At the PET-MAD-S 1.6 (machine-learned potential) level, Sn7C (P-43m) (remark: without LO-TO splitting) shows a maximum zone-center phonon frequency (no LO-TO splitting) of 443 cm^-1.
At the MACE-MPA-0 (machine-learned potential) level, Ta₂W₂CN₃ (Pmm2) shows a bulk elastic modulus of 383 GPa.
At the PBEsol level, Ga₅P₂As₃ (Imm2) shows a cell volume per atom of 21.6 A^3/atom.
According to HSE06, hexagonal VSi₂ (biaxial ε∥ = -1%, (112̄0) plane) (remark: without LO-TO splitting) has a maximum zone-center phonon frequency (no LO-TO splitting) of 467 cm^-1.
According to r2SCAN, Mn4SSeTe2 (R3m) has an E_form of -0.72 eV/atom.
According to PBEsol, WC-type ZrS (P6̄m2) has a theoretical Eg of 0.00 eV. Experiment gives ZrS (NaCl type, Fm-3m) a band gap of 0 eV (a metal, no gap).
According to DSH, HfSi₅C₆ (R3) (biaxial ε∥ = +3%, (0001) plane) has a theoretical Eg of 2.23 eV.
According to r2SCAN, CaGa2Al2 (P4/nmm) has a mean density of states in a window of roughly ±0.2 eV centred on EF of 0.197 states/eV per atom.
At the r2SCAN+rVV10 level, stannite-type CuMn2InSe4 (I-42m) (-1.5% biaxial strain in the (001) plane) shows a cell volume per atom of 24.1 A^3/atom.
At the r2SCAN0 level, CaIn₂As₂ (R3̄m) shows a theoretical Eg of 1.14 eV.
At the PBEsol level, Ti₄InSiC₂ (P6̄m2) shows a softest optical mode frequency at q = 0 (negative if unstable) of 83.50 cm^-1, a phonon-limited basal-plane resistivity at 300 K of 16.57 μΩ·cm, a phonon-limited resistivity along the c axis at 300 K of 36.80 μΩ·cm, an electron-phonon coupling parameter of 0.229 and an electronic mean free path ℓ at 300 K of 10.30 nm.
At the PBEsol level, Ti₂Se (P6₃/mmc) (biaxial ε∥ = -2.4%, (0001) plane) (remark: without LO-TO splitting) shows a maximum zone-center phonon frequency (no LO-TO splitting) of 334 cm^-1.